LaYPS (R3m, rhombohedral) was studied in r2SCAN+SOC, where its density of states within about 0.4 eV of the Fermi level equals 0.347 states/eV per atom. A (010) slab of KAuSe (potassium gold selenide) (Cmcm, orthorhombic) (16.3 Å thick layer) was studied in r2SCAN+D3(BJ), where its calculated band gap equals 2.25 eV. An atomically thin sheet of PtS₂ (platinum sulfide) (R3̄m, rhombohedral) (2 layers thick) was studied in r2SCAN+D3(BJ) (remark: doubtful), where its mean electron effective mass equals 0.53 electron masses. A (101̄0) slab of YbPdPb intermetallic (P6̄2m, hexagonal) (20.3 Å thick layer) was studied in DFT-PBEsol, where its work function equals 3.43 eV. Within vdW-DF3-opt1, LaYBi intermetallic (P4/nmm, tetragonal) is found to have a density of states within about 0.4 eV of the Fermi level of 1.119 states/eV per atom. Within PET-MAD-S 1.6 (machine-learned potential), a (010) slab of Ir₂Si (iridium silicide) (Pnma, orthorhombic) (8.0 Å thick layer) is found to have a surface energy of 2.27 J/m². Within SG4, a neutral Cr vacancy (site 1 of 2) in Cr2WMoC4 (Pmm2) (32-atom cell) is found to have a density of states within about 0.4 eV of the Fermi level of 0.371 states/eV per atom. Within SOGGA, the neutral point defect Va_P in CaCo₄P₂ (calcium cobalt phosphide) (P4₂/mnm, tetragonal) (28-atom simulation cell) is found to have a density of states within about 0.4 eV of the Fermi level of 1.072 states/eV per atom. Within r2SCAN+SOC, a (110) slab of LaRhP (lanthanum rhodium phosphide) (I4₁md, tetragonal) (5.8 Å thick layer) is found to have a surface energy of 1.18 J/m². Au substituting for Pt (site 1 of 3) in V2RhPt5 (Pbam) (1 in 20) was studied in DFT-r2SCAN (remark: doubtful), where its lattice constant a equals 5.505 Å, its lattice constant b equals 11.02 Å, its lattice constant c equals 3.867 Å, its mean distance from the doped site to its 12 nearest neighbours equals 2.778 Å and its change in volume per atom equals 0.555 %. Within GW (G₀W₀@r2SCAN), the neutral point defect Se_Pb in Li₂PbGeS₃Se (Cm, monoclinic) (32-atom simulation cell) is found to have a calculated widest gap near the Fermi level of 2.607 eV and a calculated gap between filled and empty levels of 2.607 eV. Within r2SCAN+SOC, the point defect Li_Au in ZrAuAl₂ intermetallic (P4/mmm, tetragonal) (substituted fraction x = 1/8) is found to have a density of states within about 0.4 eV of the Fermi level of 0.385 states/eV per atom. Within DFT-HSE06, the neutral point defect Pdᵢ in Cs₂IrPdO₆ (cesium iridium palladium oxide) (P3̄m1, trigonal) (supercell size: 30 atoms, reference: pure elements) (remark: not the ground state; doubtful: it includes the strain energy of another functional's geometry) is found to have a formation energy of 0.91 eV. A sheet of HfSbS4 was studied in DFT-HSE06, where its density of states within about 0.4 eV of the Fermi level equals 0.229 states/eV per atom. Within DFT-r2SCAN, Co₆BGe₂ (P6̄2m, hexagonal) is found to have a density of states within about 0.4 eV of the Fermi level of 0.811 states/eV per atom, a spin polarisation near the Fermi level of -71.24 % and a largest spin moment on one atom of 1.349 μB. Mg₂AgAuIn₂Te₆ (P1, triclinic) was studied in DFT-r2SCAN, where its mean electron effective mass equals 0.09 electron masses.